otherwise H-covered Si(001)-2×1, band of the C-Si stretch of SiH2 bonded to C and Cl (mixed with the skeletal bend at C bonded to four Si; one mode per cell) at the reacting site after the step SiH2Cl2(g) → SiH2Cl* + Cl* (at the two atoms of one dimer (bare Si and bare C)), 2.4 nm² cell by rev-vdW-DF2 (remark: the product may have lower forms) -> ⟨d⟩ of the stretching bonds 1.897 angstrom
Q³ α-cristobalite SiO2(101) surface (4.9 SiOH nm⁻²), band of the O-H stretch of OH bonded to Hf (the 3rd highest in wavenumber of 3 such; one mode per cell) at the reacting site before the step Hf-O-H* + HfCl4 → Hf-O-HfCl3* + HCl (earlier: HfCl4 binds at O-H and loses Cl as HCl, then H2O replaces the grafted group's Cl with OH, releasing HCl (three times)), in-plane cell area of 1.6 nm² by rev-vdW-DF2 -> ⟨d⟩ of the stretching bonds 0.973 angstrom
(0001)-oriented β-Si3N4 with 6.0 NH2 and 6.0 NH surface species per nm², band of the antisymmetric Si-N stretch of N bonded to Hf and two Si (one mode per cell) at the reacting site after the step N-HfCl3* + NH3 → N-HfCl2(NH2)* + HCl (earlier: HfCl4 binds at N-H and loses Cl as HCl), in-plane cell area of 1.5 nm² by PBEsol (remark: the product may have lower forms) -> ⟨d⟩ of the stretching bonds 1.700 angstrom